DFT results

[dielectric-dependent range-separated hybrid r2SCAN] P-on-Cl defect in suspended monolayer β-ZrNCl (remark: a further charge may be stable): most stable charge with Fermi level in mid gap = 1 e, highest stable charge = 2 e, lowest stable charge = -2 e
[r2SCAN molecular dynamics] clean (0001) surface of ruthenium, one impact of a neutral 35 eV Ar atom, incident at 90° to the surface plane, undeflected path 0.77 and 1.30 Å from Ru atoms at the top and 2.0 Å below it, respectively, target temperature 0 K, depth increasing inward from the highest host atom (remark: one trajectory, not a mean): kinetic energy of the projectile (at 1 fs) = 35.02 eV, kinetic energy of the projectile (at 6 fs) = 34.95 eV, kinetic energy of the projectile (at 11 fs) = 34.74 eV, kinetic energy of the projectile (at 16 fs) = 33.55 eV, kinetic energy of the projectile (at 21.4 fs) = 24.01 eV, kinetic energy of the projectile (at 25.3 fs) = 10.01 eV
[HSE06-D3(BJ)//r2SCAN+rVV10] (2×1) Si(100) with Cl on every dimer atom, one each, etch step (*O)2(*SiCl)SiCl + Cl(g) → (*O)2SiCl2 + *SiCl• (Cl• breaking the Si-Si dimer bond; O inserted in two of its back bonds), surface unit cell of 1.18 nm² (remark: not checked against measurements; its electronic state is in doubt; without the halogen atom's spin-orbit coupling): reaction energy (from the separated reactants to the product) = -2.02 eV
[rev-vdW-DF2] SiHCl3 adsorbed on Si-terminated Mo3Si(110) precovered with 8.9 C per nm², 1.35 nm² cell (remark: this method missed its lab check on clean surfaces; the surface itself rearranges; may include a further rebuilding of the surface): adsorption energy (negative if bound) = -0.48 eV